Calculated properties

bare W(100), one impact of a neutral 8 eV He atom, incident along the normal, on a line that passes 0.55 Å from W at the top and 1.49 Å from W 1.5 Å below the top, slab at 0 K, depths below the host's highest atom, negative above it by r²SCAN molecular dynamics (remark: one trajectory, not a mean) => distance from the projectile to its nearest atom (at 0.7 fs) 3.52 Å, distance from the projectile to its nearest atom (at 4 fs) 2.88 Å, distance from the projectile to its nearest atom (at 7.3 fs) 2.24 Å, distance from the projectile to its nearest atom (at 10.7 fs) 1.62 Å, distance from the projectile to its nearest atom (at 14.4 fs) 1.26 Å, distance from the projectile to its nearest atom (at 16.5 fs) 1.46 Å
monoclinic zirconia (P21/c), Al(Zr)-C(O), charge +3, at a 3-fold site of O, C1 symmetry, local vibrational mode: the 2nd highest of 3, mainly a stretch of O-C by HSE06 at r²SCAN's lattice (remark: its lab check passed, but had no case like this) => harmonic wavenumber 1343 cm-1
antipolar orthorhombic (Pbca) HfO2 with Ba on 3.12% of the cation sites and compensating vacancies on 1.56% of the O sites, clamped to the polar phase's (001) plane at 0% biaxial strain, in its own lowest orientation, one quasi-random Hf31BaO63 cell by HSE06 on r²SCAN+rVV10 geometries (remark: not checked against measurements) => energy relative to the polar Pca21 film -16.7 meV per formula unit
the gas-phase reaction CH2CHNH2 → CH2CHNH + H by a collision-limit estimate on CCSD(T)//PBE0-D3(BJ) with Lindemann falloff (remark: not checked against measurements) => log10 of an upper bound on the rate constant in s⁻¹ (300 °C, in 100 Pa of N2) -17.3